With DFT-r2SCAN, we obtain for Pt5Pd(110) surface (space group No. 123) (5.9 Å thick film) a mean nearest-neighbor separation of 2.723 Å, a slab thickness d between the centres of the outermost atoms of 4.059 Å and a shortest nearest-neighbor distance of 2.691 Å.

Calculations on the (110) surface of MgAgSn (space group F-43m) (18.2 Å film) with DFT-r2SCAN yield a mean nearest-neighbor separation of 2.782 Å, a slab thickness d between the centres of the outermost atoms of 16.20 Å and a shortest nearest-neighbor distance of 2.743 Å.

Calculations on a freestanding sheet of MnFeS2 (space group No. 115) (4 layers thick) with rVV10 (remark: doubtful) yield a mean nearest-neighbor separation of 2.277 Å, a vertical height h between the lowest and highest atoms of 17.96 Å and an average interlayer spacing of 5.123 Å.

Calculations on the (11-20) surface of alpha-Fe2O3 (space group R-3c) (9.4 Å film) with DFT-r2SCAN yield a mean nearest-neighbor separation of 1.884 Å, a slab thickness d between the centres of the outermost atoms of 9.779 Å and a shortest nearest-neighbor distance of 1.788 Å.

With DFT-HSE06, we obtain for lanthanum orthoantimonate(001) surface (space group No. 15) (4.1 Å thick film) a mean nearest-neighbor separation of 2.030 Å, a slab thickness d between the centres of the outermost atoms of 2.401 Å and a shortest nearest-neighbor distance of 1.940 Å.

Calculations on the (10-10) surface of Fr2ThI6 (space group P-3m1) (7.3 Å film) with DFT-HSE06 yield a mean nearest-neighbor separation of 3.269 Å, a slab thickness d between the centres of the outermost atoms of 4.872 Å and a shortest nearest-neighbor distance of 3.044 Å.

Calculations on IrGe(110) surface (space group No. 62) (7.5 Å thick film) with DFT-PBEsol yield a mean nearest-neighbor separation of 2.407 Å, a slab thickness d between the centres of the outermost atoms of 6.675 Å and a shortest nearest-neighbor distance of 2.360 Å.

Calculations on WNi8(001) surface (space group No. 139) (5.3 Å thick film) with DFT-r2SCAN yield a mean nearest-neighbor separation of 2.447 Å, a slab thickness d between the centres of the outermost atoms of 3.483 Å and a shortest nearest-neighbor distance of 2.432 Å.

Calculations on PtNi2(001) surface (space group No. 141) (11.0 Å thick film) with DFT-PBEsol yield a mean nearest-neighbor separation of 2.499 Å, a slab thickness d between the centres of the outermost atoms of 9.034 Å and a shortest nearest-neighbor distance of 2.457 Å.

Calculations on the (110) surface of Pb6S5Te (space group P2/m) (7.3 Å film) with DFT-HSE06 yield a mean nearest-neighbor separation of 2.724 Å, a slab thickness d between the centres of the outermost atoms of 6.072 Å and a shortest nearest-neighbor distance of 2.647 Å.

Calculations on the (100) surface of LiBaGaP2 (space group C2/m) (10.8 Å film) with DFT-HSE06 yield a mean nearest-neighbor separation of 2.530 Å, a slab thickness d between the centres of the outermost atoms of 9.338 Å and a shortest nearest-neighbor distance of 2.265 Å.

With DFT-PBEsol, we obtain for a (110) film of BaPdGa (about 10 Å thick (on the ordered crystal's own axes), with La for the outermost Ba) a mean nearest-neighbor separation of 2.641 Å, a vertical height h between the lowest and highest atoms of 7.882 Å and a nearest-neighbor distance between a substituted site and the rest of the film of 2.659 Å.

Calculations on a (010) surface slab of TiNb3Ga2 (~13 Å thick, indexed on the ordered crystal's axes, outermost Ga replaced by In) with DFT-PBEsol yield a mean nearest-neighbor separation of 2.758 Å, a vertical height h between the lowest and highest atoms of 11.43 Å and a nearest-neighbor distance between a substituted site and the rest of the film of 2.787 Å.

Calculations on the (100) surface of SrZnRhSn2 (space group P4/nmm) (4.6 Å film) with DFT-r2SCAN yield a mean nearest-neighbor separation of 2.748 Å, a slab thickness d between the centres of the outermost atoms of 3.413 Å and a shortest nearest-neighbor distance of 2.630 Å.

With DFT-HSE06, we obtain for bismuth orthoniobate(010) surface (space group No. 15) (16.8 Å thick film) a mean nearest-neighbor separation of 1.942 Å, a slab thickness d between the centres of the outermost atoms of 16.00 Å and a shortest nearest-neighbor distance of 1.780 Å.

Calculations on Ru2Co3Ni2(11-20) surface (space group No. 160) (6.4 Å thick film) with DFT-r2SCAN yield a mean nearest-neighbor separation of 2.394 Å, a slab thickness d between the centres of the outermost atoms of 5.053 Å and a shortest nearest-neighbor distance of 2.320 Å.